a B35 CoSn (10-10) contact on cubic SrTiO3 (110) was studied in r2SCAN+rVV10 with HSE06 band edges (remark: this method failed a lab check: a barrier's change between two metals on one substrate), where its barrier height ΦBn equals 0.17 eV and its barrier height ΦBp equals 3.17 eV. Within r2SCAN+rVV10 with HSE06 band edges, a face-centered cubic Pd (111) contact on tetragonal GeO2 (100) (remark: this method failed a lab check: a barrier's change between two metals on one substrate) is found to have a barrier height ΦBn of 0.37 eV and a barrier height ΦBp of 3.38 eV. TiN on an AlGaN2 (10-10) substrate was studied in r2SCAN with HSE06 band edges (remark: this method failed its lab check), where its barrier height ΦBn equals 1.09 eV and its barrier height ΦBp equals 3.09 eV. Within r2SCAN+rVV10 with HSE06 band edges, a Fe2P-type Pd2Si (11-21) contact on trigonal Te (10-10) (remark: this method failed a lab check: a barrier's change between two metals on one substrate) is found to have a barrier height ΦBn of 0.25 eV and a barrier height ΦBp of 0.16 eV.